First-principles data

According to DFT (PBEsol), a v_O[0] center (1-fold site) in magnesium metavanadate (MgV2O6) [Amm2] (periodic cell with 36 atoms) has a mean outward relaxation of the nearest neighbours around the defect of 0.695 angstrom and a largest displacement of a host atom of 0.695 angstrom.
At the PET-MAD-S 1.6 (machine-learned potential) level, ordered Zn0.5Hg0.5B2CSi [Pm] shows a maximum phonon frequency at Γ (simulation cell) of 1062 cm⁻¹.
At the PBE+D3(BJ) level, a sheet of In2SeS [R3m] (3 layers) shows a mean NN distance of 2.593 angstrom, an out-of-plane distance between the outermost atoms of 21.64 angstrom and an average interlayer spacing of 8.184 angstrom.
At the DFT (PBEsol) level, the (110) surface of L21 AlMnNi2 (film 8.1 angstroms in thickness) shows a surface energy σ of 2.02 J/m^2.